DFT results

Task: estimate the r2SCAN+rVV10 result for AuIn2Se4 (I-4, No. 82).
Answer: centroid of the occupied Se 4p PDOS (EF = 0) -2.62 eV

Task: estimate the r2SCAN+rVV10 result for TaNb2Te2Se4 (P3m1, No. 156).
Answer: centroid of the occupied Te 5p PDOS (EF = 0) -2.82 eV, Se 4p electron count per atom (filled states) 4.3 and centroid of the occupied Se 4p PDOS (EF = 0) -3.05 eV

Q: What does DFT-r2SCAN give for Hf4C3As (P6_3/mmc, No. 194)?
A: The centroid of the occupied As 4p PDOS (EF = 0) is -3.40 eV.

Task: estimate the r2SCAN+rVV10 result for Ba5Sn2Bi5 (C2/m).
Answer: centroid of the occupied Bi 6s PDOS (EF = 0) -10.76 eV, Bi 6p electron count per atom (filled states) 4.2 and centroid of the occupied Bi 6p PDOS (EF = 0) -2.07 eV

Q: What does r2SCAN+rVV10 give for In5Bi3 (I4/mcm, No. 140)?
A: The centroid of the occupied Bi 6p PDOS (EF = 0) is -2.59 eV.

Task: estimate the r2SCAN+rVV10 result for In2Sn3Bi2 (Pnnm, No. 58).
Answer: centroid of the occupied Sn 5p PDOS (EF = 0) -3.03 eV, Bi 6s electron count per atom (filled states) 1.8, centroid of the occupied Bi 6s PDOS (EF = 0) -10.78 eV, Bi 6p electron count per atom (filled states) 2.9 and centroid of the occupied Bi 6p PDOS (EF = 0) -2.76 eV

Task: estimate the r2SCAN+rVV10 result for LaTe2 (Pma2).
Answer: centroid of the occupied Te 5p PDOS (EF = 0) -3.05 eV

Q: What does r2SCAN+rVV10 give for Ba2YSb2 (Ibam, No. 72)?
A: The centroid of the occupied Sb 5p PDOS (EF = 0) is -2.53 eV.